{"compound": "trigonal Mg7 O8 Sr1", "space_group": "P3m1, no. 156", "method": "r2SCAN+D3(BJ)", "remark": "without LO-TO splitting", "top zone-centre optical mode [1/cm]": 609}
{"compound": "orthorhombic Au5 Pt1", "space_group": "Cmmm, no. 65", "method": "DFT (r2SCAN)", "remark": "without LO-TO splitting", "top zone-centre optical mode [1/cm]": 150}
{"compound": "Li2CaOTe", "space_group": "P4/mmm", "method": "DFT-PBEsol", "remark": "doubtful: two programs disagree under PBEsol; without LO-TO splitting", "top zone-centre optical mode [1/cm]": 384}
{"compound": "ScIrFeGa", "space_group": "F-43m", "method": "BEEF-vdW", "remark": "doubtful; without LO-TO splitting", "top zone-centre optical mode [1/cm]": 267}